Q: What does vdW-DF-cx give for a neutral Ni-site vacancy (next to 4 Fe, 4 Mn and 4 Ni) in monoclinic MnFe3Ni4 (space group P2/m, no. 10) (supercell size: 32 atoms, reference: pure elements) (remark: doubtful: it includes the strain energy of another functional's geometry)?
A: The defect formation enthalpy ΔHf is 2.24 eV.

Task: estimate the HSE06 hybrid DFT result for cubic WN (space group Pm-3m, no. 221).
Answer: average DOS within approximately ±0.4 eV of the Fermi level 0.215 states/eV per atom

Q: What does r2SCAN meta-GGA give for a neutral Mg-site vacancy in orthorhombic Mg2Zn5Te7 (space group Imm2, no. 44) (28 atoms/cell)?
A: The largest atomic spin magnetic moment is 0.028 Bohr magnetons.

Task: estimate the DFT (PBEsol) result for a neutral As-site vacancy (next to 2 Al and 2 In) in tetragonal In3AlAs4 (space group P-4m2, no. 115) (supercell size: 32 atoms, reference: pure elements).
Answer: defect formation enthalpy ΔHf 2.94 eV